First-principles data

At the DFT (PBEsol) level, Ta<sub>2</sub>NbGe<sub>3</sub>Si<sub>3</sub> (C2) shows a V/N of 15 Å3/atom.